Simulation summary

Within RPBE//rev-vdW-DF2, cyclo[CH2CH2CH2CH2CH2]* → cyclo[CH2CH2CH2CH2CH]* + H* on Ru(10-11) (remark: not checked against measurements) is found to have a surface reaction energy ΔE, each adsorbate in its own cell of 0.08 eV. Within rev-vdW-DF2//r2SCAN+rVV10, the reaction AcOH → C2H3O2* + H* (by C-H scission; AcOH = acetic acid) on bare Mo(110) (1.12 nm² cell) (remark: not checked against measurements) is found to have a reaction energy with the products still adsorbed and the surface annealed, referenced to the separated reactants of -1.89 eV. The reaction O-[C4H12NSi]* + Hf(OiPr)4 → O-Hf(OiPr)3* + [C4H12NSi]OiPr (Hf(OiPr)4 = tetraisopropoxohafnium) at a full inhibitor layer of bis(dimethylamino)dimethylsilane (bound by SiMe2(NMe2)2 + H* → SiC4H12N* + C2H7N; 2.1 per nm²) on amorphous SiO2 with 4.1 OH/nm² (A = 1.45 nm² per cell) was studied in rev-vdW-DF2//r2SCAN+rVV10 (remark: not checked against measurements; one patch of a glass that a learned potential made; the slab has a lower form), where its reaction energy before product desorption, relative to the separated reactants equals 0.42 eV and its energy of the separated products relative to the separated reactants equals -0.24 eV. the reaction H2* → 2 H* on Ir(111) precovered with 5.8 CO per nm² (1.03 nm² cell) was studied in RPBE//rev-vdW-DF2 (remark: not checked against measurements), where its surface reaction energy ΔE, each adsorbate in its own cell equals -0.54 eV.